DFT results

Calculations on an O atom (bonded to 1 In and 2 Ga at 1.85 to 2.12 Å) in amorphous InGaZnO4 of low density (5.53 g/cm³) (defect-free, quenched sample 7) with r2SCAN (remark: such values missed their lab check; a learned potential made the glass) yield a ¹⁷O C_Q of 5.63 MHz and an asymmetry parameter η of the electric field gradient tensor of 0.25.